Calculated properties

According to HSE06+D3(BJ), SnP (space group R3m, No. 160) (remark: doubtful) has a theoretical band gap of 0.21 eV.
At the HSE06 hybrid DFT level, InAlPAs (space group P3m1) shows a theoretical band gap of 1.72 eV.
According to PBEsol+DMFT, Ti3Ir2NiAl3 (space group P-62m, No. 189) has a theoretical band gap of 0.00 eV.
According to HSE06 hybrid DFT, InSb has a theoretical band gap of 0.33 eV. In the lab, InSb (F-43m) shows a band gap of 0.18 eV (sphalerite, at Γ).
At the DD-RSH-CAM level, ScInAl2O6 (space group P-3m1) shows a theoretical band gap of 6.10 eV.
According to TASK, Ca4Si2Se7S (space group Pm, No. 6) (+0.8% equibiaxial strain in (100)) has a theoretical band gap of 3.68 eV.
According to HSE06+D3(BJ), ZnN6 (space group P2_1/c, No. 14) has a theoretical band gap of 4.93 eV.
At the HSE06 hybrid DFT level, Sc2RuPt (space group P4/mmm, No. 123) (+3% biaxial strain parallel to (100), zero out-of-plane strain) shows a theoretical band gap of 0.00 eV.